Simulation summary

HSE06 predicts that Ba8NSe3S3 [R-3m, no. 166] has a calculated minimum direct band gap of 0.73 eV. HSE06 gives Bi2SnO5 [Pnma, no. 62] a calculated minimum direct band gap of 3.10 eV, a calculated band gap in the presence of spin-orbit coupling of 2.28 eV and a calculated minimum direct band gap with spin-orbit coupling of 2.84 eV. HSE06 gives Ba5P4 [Cmce] a calculated minimum direct band gap of 1.75 eV and a calculated band gap in the presence of spin-orbit coupling of 1.52 eV. HSE06 predicts that ordered Sn0.5Ge0.5Te [Pm, no. 6] has a calculated minimum direct band gap of 0.25 eV, a calculated band gap in the presence of spin-orbit coupling of 0.12 eV and a calculated minimum direct band gap with spin-orbit coupling of 0.12 eV.